DFT results

r²SCAN gives La₂AsN [P4/mmm] (uniaxial strain ε = +2.4% along [110]) a lattice constant a of 4.154 Å, a cell parameter along the c axis of 5.812 Å, a D_calc of 6.073 g cm⁻³, a mean NN distance of 2.897 Å, a minimum first-shell coordination distance d_min of La of 2.897 Å and a distance from La to its farthest first-shell neighbor of 2.978 Å.
PET-OMat-S (machine-learned potential) gives Nb₂CrMn₃Co₆ [C2/m] an atomic volume of 12.7 Å^3/atom.
MS1 predicts that HfTaNb [P3m1] has a D(E) averaged from about 0.2 eV below to about 0.2 eV above EF of 1.229 states/eV per atom and an avg. Fermi velocity vF of 3.187 10⁵ m/s.
PBEsol gives BaAgPTe₄ [I-4] (remark: doubtful: it relaxed to a cell whose proportions differ from the given one's by over 8%) a photon energy at which the absorption coefficient reaches 10 μm⁻¹ of 0.899 eV, a R at 589 nm of 33.81 %, an index of refraction n for 589 nm light of 3.599, an extinction coefficient at 589 nm of 0.773, an index of refraction n for 193 nm light of 1.431 and an extinction coefficient at 193 nm of 1.787.
r²SCAN predicts that Mg₅PdIn₂ [I4/mmm] (+0.5% (001) biaxial strain) has an energy relative to the unstrained structure of 0.230 meV/atom and a mean in-plane normal stress in the tension-positive convention of 0.459 GPa.
HSE06 predicts that Sn2Si2CGe3 [Cmm2] (+4.5% shear strain between [001] and [010]) has a D(E) averaged from about 0.2 eV below to about 0.2 eV above EF of 0.065 states/eV per atom.
r²SCAN gives Cu₂TiSe₂Te [Imm2] (-1.5% (001) biaxial strain) an average electron effective mass of 1.29 m_0.
rMS-RPBEl gives Zr₄NbN₅ [R-3m] an atomic volume of 11.8 Å^3/atom.
PET-MAD-S 1.6 (machine-learned potential) predicts that Li₂CsICl₂ [I-42m] has an atomic volume of 29.3 Å^3/atom.
SevenNet-l3i5 (machine-learned potential) predicts that SrScNi₂Ga₂ [P-3m1] has a GH of 18.77 GPa, an isotropic Young's modulus in the Voigt–Reuss–Hill (VRH) scheme of 51.40 GPa, a C11 of 107.2 GPa, a C12 of 66.08 GPa, a C13 of 44.69 GPa and a C33 of 79.55 GPa.
r²SCAN gives TiNbCu₄Al₂ [P4/mmm] ((001) plane strained biaxially by +2%, remaining dimensions unchanged) (remark: doubtful) a net magnetic moment μ of 0.17 Bohr magnetons per atom.
HSE06 predicts that Hf3Pt [Pm-3n] has a D(E) averaged from about 0.2 eV below to about 0.2 eV above EF of 0.692 states/eV per atom.